Calculated properties

Formula & System & Method & Remark & Result \\
\hline
silicon (110) passivated with hydrogen except at the sites involved & reaction SiH2Br2(g) → SiH2Br* + Br* (dissociative adsorption) at two bonded surface atoms (bare Si and bare Si), 1.25 nm² cell & transition-state theory on r2SCAN+rVV10 & this method missed its lab check on barriers & log10(r/s⁻¹) per free site from the gas at 1 Torr and 400 °C 3.6; log10(r/s⁻¹) per free site from the gas at 1 Torr and 600 °C 3.0; log10(r/s⁻¹) per free site from the gas at 1 Torr and 800 °C 2.6; log10(r/s⁻¹) per free site from the gas at 1 Torr and 1000 °C 2.4 \\
α-cristobalite SiO2(101) with 4.9 single Si-OH groups per nm² & reaction O-InMe2* + O3 → O-InMe(CH2-OOOH)* (oxidant's insertion; following O-H* + InMe3 → O-InMe2* + CH4; the grafted In is bonded to one O and one OH of the surface), 1.63 nm² cell & transition-state theory on r2SCAN+rVV10 & not checked against measurements; one determinant describes ozone poorly & log10(rate/s⁻¹) per free site from the gas at 1 Torr, 100 °C -0.3; log10(rate/s⁻¹) per free site from the gas at 1 Torr, 200 °C 0.2; log10(rate/s⁻¹) per free site from the gas at 1 Torr, 300 °C 0.6; log10(rate/s⁻¹) per free site from the gas at 1 Torr, 400 °C 0.9 \\
Ge(111), with one Cl on each top Ge atom & etch step (*Ge)3GeCl + H2O(g) → (*Ge)3Ge(OH) + HCl(g) (H2O replacing Cl), 1.25 nm² cell & transition-state theory on RPBE//r2SCAN+rVV10 & r2SCAN+rVV10 missed its lab check on barriers & log10(r/s⁻¹) for barrier crossing per vacant site from the gas at 1 Torr and 25 °C -21.4; log10(r/s⁻¹) for barrier crossing per vacant site from the gas at 1 Torr and 250 °C -11.6; log10(r/s⁻¹) for barrier crossing per vacant site from the gas at 1 Torr and 600 °C -6.3 \\
clean (001)-oriented Si0.5Ge0.5 surface with a 2×1 surface unit cell & reaction AsH3(g) → AsH2* + H* (dissociative adsorption) at the two atoms of one dimer (bare Si and bare Si), 2.46 nm² cell & transition-state theory on r2SCAN+rVV10 & this method missed its lab check on barriers; one random arrangement of the alloy & log10(rate/s⁻¹) per free site from the gas at 1 Torr, 600 °C 4.2; log10(rate/s⁻¹) per free site from the gas at 1 Torr, 800 °C 4.0; log10(rate/s⁻¹) per free site from the gas at 1 Torr, 1000 °C 3.8; log10(k/s⁻¹) from the adsorbed state at 400 °C 7.6; log10(k/s⁻¹) from the adsorbed state at 600 °C 8.8; log10(k/s⁻¹) from the adsorbed state at 800 °C 9.5 \\